Simulation summary

Compound & System & Method & Remark & Result \\
\hline
amorphous SiO$_{2}$ with 4.1 OH/nm² & reaction O-H* + Hf(NMe2)4 → O-Hf(NMe2)3* + HNMe2 (Hf(NMe2)4 = tetrakis(dimethylamido)hafnium) at a full inhibitor layer of acetic acid (bound by AcOH + OH* → C2H3O2* + H2O; 3.4 per nm²), 1.45 nm² cell & rev-vdW-DF2//r²SCAN+rVV10 & not checked against measurements; one patch of a glass that a learned potential made; the slab has a lower form & reaction energy to the adsorbed products, relative to the separated reactants -0.97 eV; reaction energy from the separated reactants to the separated products -0.83 eV \\
Ca-doped, O-deficient tetragonal HfO$_{2}$ (P42/nmc) with Ca on 6.25% of cation sites and compensating vacancies on 3.12% of O sites & clamped to the polar phase's (111) plane at -2% biaxial strain, in its own lowest orientation, one quasi-random Hf30Ca2O62 cell & LDA & the same calculation in r2SCAN+rVV10 missed its lab check; the tetragonal cell is distorted, and is tetragonal only on average & orientationally averaged static dielectric constant, clamped cell 22.3; static κ normal to the film at fixed strain, fourfold axis about 55° off the film normal 24.2; smallest principal value of ε$_{r}$^S (static) 20.3; intermediate principal low-frequency dielectric constant at constant strain, ionic plus electronic 22.3; largest principal static dielectric constant at fixed strain 24.4 \\
La-doped, O-deficient tetragonal Hf$_{0.5}$Zr$_{0.5}$O$_{2}$ (P42/nmc) with La on 6.25% of cation sites and compensating vacancies on 1.56% of O sites & clamped to the polar phase's (111) plane at -2% biaxial strain, in its own lowest orientation, one quasi-random Hf15Zr15La2O63 cell & PBEsol & the same calculation in r2SCAN+rVV10 missed its lab check; the tetragonal cell is distorted, and is tetragonal only on average & energy above the polar Pca2_1 film -14.7 meV per formula unit \\
thermal ALD of NiSi2 on Si-terminated NiSi2(111) from Ni(CH2CHCH2)Cp, then SiH4, then H2 & doses: 10 Pa for 2 s then 100 Pa for 10 s then 100 Pa for 10 s, with 5 s purges & a mean-field microkinetic model on r²SCAN+rVV10//rev-vdW-DF2 (worse than guessing on published processes) & this model missed its lab check; growth from the precursor alone may be false; the model has no sink for the precursor's carbon, so any that stays limits growth; no growth of NiSi2, with solid C favoured; that may be false, as this functional puts deposition too far uphill; not yet steady & net GPC (Ni, 100 °C) 0.00 atoms/nm²; net GPC (Si, 100 °C) 0.00 atoms/nm² \\
gaseous PO2(OH)⁺ & doublet, cation of: hydroxodioxophosphorus & ωB97X-D3(BJ) & - & Hirshfeld charge on P 0.86 e; lowest Hirshfeld charge q(O) of any O atom bonded only to the central P -0.16 e; highest Hirshfeld charge on a terminal O atom bonded to the central P 0.08 e; total Hirshfeld charge on the hydroxido ligand 0.21 e; spin population (Hirshfeld) of the phosphorus atom 0.03; min. Hirshfeld spin pop. per terminal O on central P 0.11 \\
the gas-phase reaction Sn(NEtMe)2 → SnH(NEtMe) + MeN=CHMe & - & PBE0-D3(BJ) & not checked against measurements & one-step enthalpic barrier at 298 K 127.3 kJ mol⁻¹; entropy of activation at 298 K and 1 bar (one step) 3 J/(mol K) \\
non-crystalline Zn$_{2}$SiO$_{4}$ & reaction Si-O + H2O → Si-OH + H-O of one molecule with one Si-O bond, at one 1.62 Å bond picked for a low transition state, with the attacked Si bonded to 4 O, and the leaving O to 1 Si and 2 Zn at angles of 95° and 142° to the bond & PBE0-D3(BJ) on r²SCAN+rVV10 geometries & barely checked against measurements; a learned potential made the glass; other bonds change too; probably about 0.2 eV too low, to judge by coupled cluster on molecules; the search is unsure in glasses with a metal; the attacked bond doesn't fully break; includes a lasting rearrangement of the glass & E$_{TS}$ (vs. free gas + empty glass) -0.21 eV \\
gas-phase dissociative ionization e⁻ + SiMe(OSiH3) → SiMe⁺ + SiH3O + 2 e⁻ & - & r²SCAN-D4//ωB97X-D3(BJ) & not checked against measurements & reaction threshold energy from thermochemistry at 0 K 12.31 eV \\
*CH$_{2}$ → *CH + *H on C54-TiSi$_{2}$(111) (Si-terminated) & - & RPBE//rev-vdW-DF2 & - & reaction barrier measured from the adsorbed reactant 0.67 eV \\
HBr bound to hydroxylated monoclinic HfO$_{2}$($\bar{1}$11), areal OH densities: terminal 2.3/nm², bridging 2.3/nm² & coverage 0.76 per nm², reacted: split into Br (on Hf) and H (on O), 1 Br-H bond opened & ωB97M-V//r²SCAN+rVV10 & not checked against measurements; other products may be lower & adsorption energy of the reacted state relative to the gas-phase molecule (negative if exothermic) -1.88 eV \\
a regular O atom near the interface of amorphous SiO2 on amorphous InGaZnO4 & 1.3 Å into the amorphous InGaZnO4 from interface 1, total charge +1, reaction: O-H → H on another O, sought towards the channel's middle & r2SCAN & one path at one site in one model; may include a change elsewhere in the stack; not checked against measurements & E$_{TS}$ − E$_{IS}$ 0.86 eV; reverse barrier 0.53 eV; reaction energy (negative = exothermic) 0.33 eV \\
amorphous In$_{2}$O$_{3}$ (a-In$_{2}$O$_{3}$) & O atom (neighbours In at 2.10 Å (which has 5 O), In at 2.11 Å (6 O), In at 2.13 Å (5 O); 2.68 Å from the defect) at interstitial H (charge -1; as H on metal; nearest metals In at 1.8 Å, In at 2.0 Å, In at 2.5 Å, In at 3.3 Å and In at 3.7 Å) & LAK on r²SCAN geometries & such values missed their lab check; a learned potential made the glass; usually not the lowest form at this charge & ¹⁷O quadrupole coupling C_Q (eQV_zz/h) 4.23 MHz; electric field gradient asymmetry parameter 0.40 \\